DFT results

r2SCAN gives Ba2In7Ge [P-4m2] a plasma energy of 3.62 eV, a r.m.s. Fermi speed of 8.47 ×10⁵ m/s, an electrical resistivity times electron MFP of 35.3 ×10⁻¹⁶ Ω m², a lowest free-carrier plasma energy of 1.54 eV, a Drude plasma energy (maximum over directions) of 4.30 eV and a ρλ product along the best axis of 25.7 ×10⁻¹⁶ Ω m².
r2SCAN predicts that NbMn3Rh4 [P4/mmm] has a plasma energy of 2.89 eV, a r.m.s. Fermi speed of 4.27 ×10⁵ m/s, an electrical resistivity times electron MFP of 28.0 ×10⁻¹⁶ Ω m², a lowest free-carrier plasma energy of 2.14 eV, a Drude plasma energy (maximum over directions) of 3.20 eV and a ρλ product along the best axis of 22.8 ×10⁻¹⁶ Ω m².
r2SCAN predicts that Sr4MgAg3 [Pmm2, no. 25] has a plasma energy of 3.73 eV, a r.m.s. Fermi speed of 5.63 ×10⁵ m/s, an electrical resistivity times electron MFP of 21.4 ×10⁻¹⁶ Ω m², a lowest free-carrier plasma energy of 3.11 eV, a Drude plasma energy (maximum over directions) of 4.43 eV and a ρλ product along the best axis of 15.6 ×10⁻¹⁶ Ω m².
r2SCAN predicts that ZrNiCd [Cmcm, no. 63] has a plasma energy of 4.06 eV, a r.m.s. Fermi speed of 5.36 ×10⁵ m/s, an electrical resistivity times electron MFP of 16.5 ×10⁻¹⁶ Ω m², a lowest free-carrier plasma energy of 1.93 eV, a Drude plasma energy (maximum over directions) of 5.05 eV and a ρλ product along the best axis of 11.0 ×10⁻¹⁶ Ω m².
r2SCAN predicts that Mg3ZnIn [C2/m, no. 12] has a plasma energy of 7.18 eV, a r.m.s. Fermi speed of 11.1 ×10⁵ m/s, an electrical resistivity times electron MFP of 11.1 ×10⁻¹⁶ Ω m², a lowest free-carrier plasma energy of 6.81 eV, a Drude plasma energy (maximum over directions) of 7.66 eV and a ρλ product along the best axis of 9.85 ×10⁻¹⁶ Ω m².
r2SCAN predicts that La6InGa5 [Immm] has a plasma energy of 3.19 eV, a r.m.s. Fermi speed of 5.03 ×10⁵ m/s, an electrical resistivity times electron MFP of 28.7 ×10⁻¹⁶ Ω m², a lowest free-carrier plasma energy of 3.11 eV, a Drude plasma energy (maximum over directions) of 3.28 eV and a ρλ product along the best axis of 28.6 ×10⁻¹⁶ Ω m².
r2SCAN predicts that Sc2AgSn3 [C2/c] has a plasma energy of 2.91 eV, a r.m.s. Fermi speed of 3.72 ×10⁵ m/s, an electrical resistivity times electron MFP of 24.5 ×10⁻¹⁶ Ω m², a lowest free-carrier plasma energy of 2.47 eV, a Drude plasma energy (maximum over directions) of 3.14 eV and a ρλ product along the best axis of 21.7 ×10⁻¹⁶ Ω m².
r2SCAN gives Cs4Au3As [Pmm2] a plasma energy of 0.36 eV, a r.m.s. Fermi speed of 1.51 ×10⁵ m/s, an electrical resistivity times electron MFP of 672 ×10⁻¹⁶ Ω m², a lowest free-carrier plasma energy of 0.20 eV, a Drude plasma energy (maximum over directions) of 0.48 eV and a ρλ product along the best axis of 349 ×10⁻¹⁶ Ω m².